Calculated properties

Ag self-diffusion along the Σ5 (310)[001] symmetric tilt grain boundary in fcc Ag
functional: r2SCAN meta-GGA
remark: this method missed its lab check
Ag monovacancy formation energy: 0.57 eV
Ag self-interstitial atom formation energy: 0.28 eV